Simulation summary

DFT-r2SCAN run on low-density amorphous InGaZnO4 (5.53 g/cm³), O atom (bonded to 1 In and 2 Ga; to 2 In and 2 Ga without the defect; 3.68 Å from the defect) at an O vacancy (charge 0; the missing O was bonded to 2 In and 1 Zn; nearest metals In at 1.6 Å, In at 1.9 Å, Zn at 3.4 Å, Zn at 3.4 Å and Zn at 3.5 Å) (remark: such values missed their lab check; a learned potential made the glass) finished: ¹⁷O C_Q = 2.84 MHz, EFG asymmetry parameter η = 0.61